Calculated properties

Task: estimate the PET-OMat-S+D3(BJ) (machine-learned potential) result for SnBiSe3 (R-3).
Answer: cell volume per atom 28.5 Å3/atom

Task: estimate the PBEsol+D3(BJ)-ATM result for MoAu4 (I4/mmm).
Answer: cell volume per atom 16.2 Å3/atom

Q: What does PET-MAD-S 1.6 (machine-learned potential) give for Au5Li4 (I4/mmm)?
A: The C44 is 23.09 GPa, the ν (Hill average) is 0.384, the polycrystalline longitudinal sound velocity is 2.779 km s⁻¹, the transverse elastic wave velocity in the polycrystal is 1.208 km s⁻¹ and the θ_D from elastic constants is 159.6 K.

Task: estimate the PET-OMat-S (machine-learned potential) result for Fe4Co3Mn (Pmmm).
Answer: shear modulus (VRH average) 72.94 GPa, Hill Young's modulus E_H 170.6 GPa, ν (Hill average) 0.170, polycrystalline longitudinal sound velocity 4.631 km s⁻¹, transverse elastic wave velocity in the polycrystal 2.921 km s⁻¹ and θ_D from elastic constants 429.7 K

Task: estimate the DFT (r2SCAN) result for wolframite InNbO4.
Answer: onset of the high-absorption region (α ≥ 10/μm) 4.200 eV, reflectance at 589 nm 15.63 %, n(589 nm) 2.308, extinction coefficient k at 589 nm 0.000, n(193 nm) 1.944 and extinction coefficient k at 193 nm 1.287

Task: estimate the hybrid DFT (HSE06) result for CsNa2PSe4 (I-42m).
Answer: calculated bandgap 2.91 eV

Task: estimate the PBEsol+U result for Cs2NpCl6 (Fm-3m).
Answer: magnetization M 0.33 μB per atom

Q: What does DFT-PBEsol give for Rb2PbTe2 (Ibam) ((001) in-plane biaxial strain of +0.75%)?
A: The calculated bandgap is 1.39 eV.

Q: What does SevenNet-l3i5 (machine-learned potential) give for Mg6AgGa2 (P-62m)?
A: The heat of formation is -0.14 eV atom⁻¹.

Q: What does hybrid DFT (HSE06) give for NaPuCO5 (P63/mmc) ((11-20) in-plane biaxial strain of +1.2%)?
A: The calculated bandgap is 4.38 eV.

Task: estimate the DFT (r2SCAN) result for TiMn2Ga (Fm-3m) (remark: doubtful).
Answer: C12 68.19 GPa, C44 91.83 GPa, maximum local spin moment 3.248 μB, ν (Hill average) 0.229, polycrystalline longitudinal sound velocity 5.003 km s⁻¹ and transverse elastic wave velocity in the polycrystal 2.968 km s⁻¹

Task: estimate the DFT (LDA) result for In4NAs2Sb (P-4m2) (remark: doubtful: it includes the strain energy of another functional's geometry).
Answer: heat of formation -0.05 eV atom⁻¹

Q: What does PET-MAD-S 1.6 (machine-learned potential) give for InGaAlSb3 (P3m1) (remark: without LO-TO splitting)?
A: The highest-frequency Γ mode without LO–TO splitting is 314 cm^-1.

Task: estimate the DFT (r2SCAN) result for Al5GaP5As (Pmm2).
Answer: heat of formation -0.69 eV atom⁻¹

Task: estimate the WC result for Zn2MnPN4 (Amm2).
Answer: maximum local spin moment 3.573 μB

Q: What does MACE-MPA-0 (machine-learned potential) give for CdCeCu2 (P63/mmc) (remark: without LO-TO splitting)?
A: The highest-frequency Γ mode without LO–TO splitting is 136 cm^-1.